Crystal & Symmetry & System & Theory & Remark & Result \\
\hline
Sc₄FeBi & C2/c & (001) surface, 7.7 Å film & DFT-r2SCAN & - & DOS near EF (about ±0.2 eV) 0.954 states/eV per atom \\
potassium niobium oxide & Fd3̄m & substitutional rubidium on the potassium site, 1/8 substitution & DFT-HSE06 & - & a 10.57 Å; average bond length at the dopant site (6 nearest neighbors) 2.754 Å; volume change per atom 0.400 % \\
Ti₅Ir₃ & P6₃/mcm & neutral Nᵢ center, 32-atom cell, from the pure elements & MACE-MPA-0 (machine-learned potential) & - & E_form -3.37 eV \\
Mg₁₁MnB₄N₁₂ & Cm & close pair & PBEsol+DMFT & - & maximum PM-phase persistent d-shell moment 4.394 μB; largest unscreened (instantaneous) d-shell local moment 4.467 μB \\
CoNi2B & Cmcm & (110) surface, 7.8 Å film & DFT-HSE06 & - & theoretical VBM–CBM gap 0.00 eV \\
ordered In₀.₂Ga₀.₈P₀.₅Sb₀.₅ & Cm & neutral v_{Sb} center (site 1 of 5), 40-atom cell & DFT-HSE06 & - & theoretical HOMO-LUMO gap 0.000 eV \\
MoO3 & Pnna & N substituting for O (next to 1 Mo), 1 in 24 & DFT-r2SCAN & - & total magnetic moment per cell 1 μB; largest atomic spin magnetic moment 0.566 μB \\
MoPt₂Si₂Ge & - & film, in (010) orientation,, about 9 Å thick (on the ordered crystal's own axes), with Ni for the outermost Si & HSE12s & - & DOS near EF (about ±0.2 eV) 0.376 states/eV per atom \\
RbWCl₆ & R3̄m & - & SevenNet-0 (machine-learned potential) & doubtful: it relaxed to a cell whose proportions differ from the given one's by over 8% & V/N 32.3 Å³/atom \\
CsPdO₆I & P312 & neutral Krᵢ center, 27-atom cell, from the pure elements & DFT-HSE06 & doubtful: it includes the strain energy of another functional's geometry & E_form 1.21 eV \\
Cs2TiClBr5 & I4mm & - & r2SCAN+SOC & doubtful: it includes the strain energy of another functional's geometry & E_form -1.92 eV per atom \\
Sc₂Zn₂Sn & P4/mbm & (100) surface, 10.2 Å film & DFT-HSE06 & - & DOS near EF (about ±0.2 eV) 0.488 states/eV per atom \\
PdNiGa & P4/nmm & Ge_{Ga} center, 1 in 8 & DFT-r2SCAN & - & substitution energy E_sub -0.12 eV \\
Ti₁₂HfIn₃ & Imm2 & - & DFT-r2SCAN & - & mass density 6.255 g/cc; mean nearest-neighbor separation 2.913 Å; a 5.957 Å; cell parameter along the b axis 9.553 Å; length of lattice vector c 10.24 Å; mean nearest-neighbour (NN) distance of indium for a coordination number of 12 2.962 Å \\
AsS2 & - & neutral S vacancy (next to 1 S) in a sheet, 30-atom cell & HISS & - & IP 6.30 eV \\
Au₅Ag₄Al & P4/mmm & (110) surface, 6.2 Å film & r2SCAN+rVV10 & - & theoretical VBM–CBM gap 0.00 eV \\
ZrMoN₂ & P31m & neutral v_{Mo} center (6-fold site), 36-atom cell, from the pure elements & rVV10 & doubtful: it includes the strain energy of another functional's geometry & E_form 3.25 eV \\
Hf₂NbGa & P4/mmm & - & DFT-PBEsol & - & DOS near EF (about ±0.2 eV) 0.977 states/eV per atom; average vF 3.623 10⁵ m/s; VRH shear modulus G 47.75 GPa; E_Hill 127.6 GPa; single-crystal elastic constant C11 172.0 GPa; single-crystal elastic constant C12 133.3 GPa \\
ordered Ir₂RhCoAl₃.₅Ga₀.₅ & Cm & middle pair & DFT-PBEsol & doubtful: the cell, or its vacuum, may be too small for this result & pair association energy (negative favors association) 0.022 eV \\
Ca₆LaTe₈ & I4/mmm & neutral Laᵢ center, 30-atom cell, from the pure elements & DFT-PBEsol & - & E_form -4.59 eV \\
Ba₅Ta₂Nb₂O₁₅ & P3m1 & - & MACE-MPA-0 (machine-learned potential) & - & incompressibility 113 GPa \\
CdInGaSiAs₄ & I4̄ & - & DFT-r2SCAN & - & CBM effective mass 0.05 mₑ \\
Tl4ZrS4 & C2/m & P substituting for S (2-fold site), 1 in 12 & MACE-MPA-0 (machine-learned potential) & doubtful: it includes the strain energy of another functional's geometry & substitution energy E_sub 1.81 eV \\
ordered Hg₀.₃₇₅Zn₀.₆₂₅S₀.₁₂₅Se₀.₈₇₅ & Pm & neutral Liᵢ center, 32-atom cell, from the pure elements & SCAN+rVV10 & doubtful: it includes the strain energy of another functional's geometry & E_form -0.50 eV \\